1. rhombohedral ordered Ge0.8Sn0.2S0.2Te0.8 (space group R-3m, no. 166), at 0.5 gigapascals: BEEF-vdW theoretical electronic band gap 0.23 eV
2. tetragonal AgPS2 (space group P4mm, no. 99): MACE-MPA-0 (machine-learned potential) ΔHf 0.01 eV/atom
3. Mg2Y6N (space group Fm-3m): DFT-LDA density of electronic states g(E) within roughly 0.2 eV on either side of the Fermi level 1.248 states/eV per atom
4. tetragonal YMg4La3 (space group P4/mmm, no. 123): DFT (PBEsol) a 3.863 Å, length of lattice vector c 15.53 Å, mass per unit volume 4.319 g/cm^3, average nearest-neighbor distance ⟨dNN⟩ 3.334 Å
5. trigonal ordered PtS0.6Se1.2Te0.2 (space group P3m1, no. 156), +1.5% biaxial strain parallel to (0001): HSE06+D3(BJ) theoretical electronic band gap 0.00 eV
6. orthorhombic Al6PtRh5 (space group Cmmm, no. 65): r2SCAN meta-GGA ΔHf -1.13 eV/atom
7. tetragonal ZnPt3Sc4 (space group P4/mmm, no. 123): optB88-vdW atomic volume 17.9 Å^3/atom
8. cubic AgCr2S4 (space group Fd-3m, no. 227), collinear uudd ordering: DFT (PBEsol) average nearest-neighbor distance ⟨dNN⟩ 2.367 Å